Calculated properties

We ran DFT (PBEsol) on Cl_Te (3-fold site) in a sheet of As₂Te₃ (8.33% Cl doping) (remark: doubtful: the moment doesn't fit the electron count, so bands are partly filled on this k-mesh) and found that its net spin magnetisation per cell is 0.543 μ_B and its largest single-site spin moment (m_max) is 0.040 μ_B.

We ran r2SCAN+D3(BJ) on zinc-site boron in Sr2Zn2Sb2O (No. 194) (1 out of 12) (remark: doubtful) and found that its net spin magnetisation per cell is 0.307 μ_B and its largest single-site spin moment (m_max) is 0.009 μ_B.

We ran HSE12s on Snᵢ[0] in V₂SnO₆ (P3̄1m, no. 162) (27-atom simulation cell) and found that its net spin magnetisation per cell is 10 μ_B and its largest single-site spin moment (m_max) is 1.357 μ_B.

When Sb_S (site 2 of 3) in wurtz-stannite Cu₂MnSiS₄ (sublattice concentration 1/16) is calculated with r2SCAN+rVV10, the net spin magnetisation per cell is 19 μ_B and the largest single-site spin moment (m_max) is 4.316 μ_B.

When V_O[0] (site 4 of 6) in RbMnO₂ (P1̄, no. 2) (24-atom simulation cell) is calculated with r2SCAN+rVV10 (remark: not the ground state; doubtful: a missing or small moment may come from starting with too little spin, or none), the net spin magnetisation per cell is 24 μ_B and the largest single-site spin moment (m_max) is 3.506 μ_B.

We ran DFT (PBEsol) on S_Se in NaGdSe₂ (R3̄m, no. 166) (7.14% S doping) and found that its net spin magnetisation per cell is 49 μ_B and its largest single-site spin moment (m_max) is 6.936 μ_B.

When V_O[0] (next to 2 Li and 2 Nb) in Li₂TaNbO₆ (Pmm2, no. 25) (40-atom simulation cell) is calculated with r2SCAN meta-GGA (remark: doubtful: the moment doesn't fit the electron count, so bands are partly filled on this k-mesh), the net spin magnetisation per cell is 1.556 μ_B and the largest single-site spin moment (m_max) is 0.161 μ_B.

We ran DFT (PBEsol) on Zn_Mn (site 3 of 3) in Mn₇Fe₉ (Pm3̄m, no. 221) (sublattice concentration 1/14) (remark: doubtful) and found that its net spin magnetisation per cell is 47.78 μ_B.

When C_B in Sc₂VIr₅B₂ (P4/mbm, no. 127) (sublattice concentration 1/8) is calculated with r2SCAN meta-GGA (remark: doubtful), the net spin magnetisation per cell is 5.799 μ_B.

When Zn_N[0] in AcZn₂VN₄ (I4̄2m, no. 121) (32-atom simulation cell) is calculated with PBEsol+SOC, the net spin magnetisation per cell is 0.971 μ_B, the largest single-site spin moment (m_max) is 0.538 μ_B and the largest single-atom μ_orb (magnitude) is 0.028 μ_B.

When S_V[0] in VSnS₄ (P2₁/c, no. 14) (24-atom simulation cell) is calculated with HISS, the net spin magnetisation per cell is 2.941 μ_B and the largest single-site spin moment (m_max) is 1.691 μ_B.

We ran r2SCAN meta-GGA on V_Ta[0] (site 2 of 2) in LaAlTa₂O₈ (Cm, no. 8) (48-atom simulation cell) and found that its net spin magnetisation per cell is 1 μ_B and its largest single-site spin moment (m_max) is 0.517 μ_B.

We ran HSEsol on Co_Ni (12-fold site) in LaNi₆Cu₆ (C2/m, no. 12) (sublattice concentration 1/12) (remark: doubtful) and found that its net spin magnetisation per cell is 9.064 μ_B.

When In substituting for Si in petedunnite (CaZnSi2O6) (C2/c) (1 in 8) is calculated with r2SCAN meta-GGA, the net spin magnetisation per cell is 1 μ_B and the largest single-site spin moment (m_max) is 0.470 μ_B.

We ran DFT (PBEsol) on V_O[0] (site 1 of 3) in Pb₃Mn₃P₂TeO₁₄ (P321, no. 150) (46-atom simulation cell) (remark: not the ground state) and found that its net spin magnetisation per cell is 30 μ_B and its largest single-site spin moment (m_max) is 4.056 μ_B.

When a neutral N-on-Cl antisite in H6CoN2Cl2 (Imma) (44-atom cell) is calculated with PBEsol+SOC, the net spin magnetisation per cell is 4.002 μ_B, the largest single-site spin moment (m_max) is 0.959 μ_B and the largest single-atom μ_orb (magnitude) is 0.111 μ_B.

When V_In[0] (site 7 of 7) in In₇P₂Sb₅ (Cm, no. 8) (42-atom simulation cell) is calculated with r2SCAN meta-GGA (remark: doubtful), the net spin magnetisation per cell is 1 μ_B.

We ran PBEsol+D3(BJ) on V_In[0] in InGa₂Al₃P₆ (P3m1, no. 156) (48-atom simulation cell) (remark: doubtful) and found that its net spin magnetisation per cell is 0.969 μ_B.

When Li_Si[0] in Li₂BaSiTe₄ (I4̄2m, no. 121) (32-atom simulation cell) is calculated with r2SCAN meta-GGA (remark: doubtful: the moment doesn't fit the electron count, so bands are partly filled on this k-mesh), the net spin magnetisation per cell is 2.893 μ_B and the largest single-site spin moment (m_max) is 0.286 μ_B.

When V_In[0] (site 2 of 6) in In₆Al₂P₅As₃ (P1, no. 1) (32-atom simulation cell) is calculated with DFT (PBEsol) (remark: doubtful), the net spin magnetisation per cell is 0.402 μ_B and the largest single-site spin moment (m_max) is 0.073 μ_B.

When O substituting for F (2-fold site) in Zn2SiF8 (C2/m) (1 in 24) is calculated with DFT (PBEsol), the net spin magnetisation per cell is 1 μ_B and the largest single-site spin moment (m_max) is 0.709 μ_B.

When Se_P in a sheet of CaPS₃ (sublattice concentration 1/6) is calculated with N12-SX, the net spin magnetisation per cell is 1 μ_B.

When Sn_Nb in Nb₂O₅ (P1̄, no. 2) (sublattice concentration 1/8) is calculated with DFT (PBEsol) (remark: doubtful: it relaxed to a cell whose proportions differ from the given one's by over 8%), the net spin magnetisation per cell is 0.664 μ_B and the largest single-site spin moment (m_max) is 0.075 μ_B.

When Ga_Zn in Fr₂ZnSe₂ (Ibam, no. 72) (sublattice concentration 1/6) is calculated with B1WC (remark: doubtful), the net spin magnetisation per cell is 0.500 μ_B and the largest single-site spin moment (m_max) is 0.129 μ_B.